First-principles data

When LaAu₄Cd₃ (P4/mmm) is calculated with PBEsol, the E_form is -0.26 eV per atom. When Lu3PBi2 (P-3m1) (-2.25% biaxial strain in the (0001) plane) is calculated with r²SCAN, the unit-cell edge length a is 4.093 Å, the unit cell dimension c is 10.71 Å, the calculated density is 10.40 g/cm3, the mean NN distance is 2.916 Å, the minimum distance from P to its nearest neighbors is 2.797 Å and the maximum distance from P to its first-shell neighbors is 2.797 Å. When Nb₄GaC₃ (P6₃/mmc) ((0001) in-plane biaxial strain of -0.8%) is calculated with r²SCAN, the unit-cell edge length a is 3.128 Å, the unit cell dimension c is 24.09 Å, the calculated density is 7.769 g/cm3, the mean NN distance is 2.272 Å, the minimum distance from Nb to its nearest neighbors is 2.158 Å and the maximum distance from Nb to its first-shell neighbors is 2.250 Å. When CeAg₃As₂ (P-3m1) is calculated with rMS-RPBEl, the density of states N(E) averaged over approximately E_F ± 0.2 eV is 0.379 states/eV per atom, the spin polarisation near the Fermi level is 94.57 % and the largest single-site spin moment (m_max) is 0.920 μ_B.